First-principles data

[r2SCAN+rVV10] tetragonal Cr1 Mg6 Ni1 O8 (P4/mmm, #123): density of electronic states g(E) within roughly 0.4 eV on either side of the Fermi level = 0.102 states/eV per atom, near-EF spin polarization = -31.55 %, largest local magnetic moment (spin contribution) = 3.106 μ_B
[OFR2] RuO2 (Pa-3): density of electronic states g(E) within roughly 0.4 eV on either side of the Fermi level = 0.538 states/eV per atom
[LDA] L12 UAl3 (remark: not the ground state): density of electronic states g(E) within roughly 0.4 eV on either side of the Fermi level = 1.614 states/eV per atom, near-EF spin polarization = 37.83 %, largest local magnetic moment (spin contribution) = 1.570 μ_B
[MS-PBEl] hexagonal Al1 C2 Hf4 Se1 (P-6m2, #187), neutral vacancy on the aluminum sublattice, supercell size: 32 atoms: density of electronic states g(E) within roughly 0.4 eV on either side of the Fermi level = 0.303 states/eV per atom
[r2SCAN] trigonal Al1 Te2 Zr6 (P31m, #157): density of electronic states g(E) within roughly 0.4 eV on either side of the Fermi level = 0.728 states/eV per atom
[v2-sregTM] θ-CuGa2, silicon incorporated on the gallium sublattice, x_Si = 6.25%: density of electronic states g(E) within roughly 0.4 eV on either side of the Fermi level = 0.264 states/eV per atom
[r2SCAN] ScZr9In2 (P4/mmm): density of electronic states g(E) within roughly 0.4 eV on either side of the Fermi level = 1.048 states/eV per atom
[r2SCAN] Hf16Zr4C15N (Cm): density of electronic states g(E) within roughly 0.4 eV on either side of the Fermi level = 0.276 states/eV per atom